PET-OMat-S (machine-learned potential) predicts that VTaNbC3 (space group P3m1) has a bulk modulus of 292 GPa.